| compound | space group | system | theory | remark | result |
|---|---|---|---|---|---|
| TaMoN | P4/nmm | (100) surface, 7.7 Å film | GGA-PBEsol | - | vacuum work function 4.04 eV |
| ScTaGaAl | - | (110) film, about 7 Å thick, orientation given in the ordered crystal's axes, with indium in place of the outermost aluminum | DFT-LDA | - | calculated bandgap 0.00 eV |
| 4H-SiC(10-10) | - | 5.3-Å-thick slab passivated with hydrogen | MS2 | doubtful: it includes the strain energy of another functional's geometry | γ (relative to bulk and molecular H₂) -0.138 J m⁻² |
| CuBiOTe(100) | P4/nmm | 6.1 Å thin film | GGA-PBE | doubtful | vacuum work function 3.63 eV |
| Li₂CuAgS₂ | P-4m2 | - | GGA-PBE | doubtful: it includes the strain energy of another functional's geometry | alloy formation enthalpy from the P42/mmc parent compounds LiCuS and LiAgS 5.371 meV/atom |
| TiCrSb₂ | P-3m1 | - | PET-OMat-S (machine-learned potential) | - | compression modulus 77 GPa |
| wolframite-type ScTaO₄ | - | - | GGA-PBE | - | minimum distance between any two atoms 1.908 Å |
| MgCd₂O₃(11-20) | P3m1 | 5.1 Å thin film | HSE06@PBE | - | valence band maximum below the vacuum level 6.75 eV |
| Pd2HgTe3 | P-3m1 | - | PW91 | - | mean atomic volume 25.5 Å³/atom |
| NiAl3 | R-3m | (11-20) surface, 5.7 Å film | r2SCAN+rVV10 | - | vacuum work function 4.40 eV |
| ScInAlGaO₆ | R3 | - | GGA-PBEsol | - | mean atomic volume 10.6 Å³/atom |
| ordered Sn₀.₂₅Si₀.₇₅(11-20) | P3m1 | 10.1-Å-thick slab passivated with hydrogen | GGA-PBE | - | calculated smallest direct gap 1.542 eV |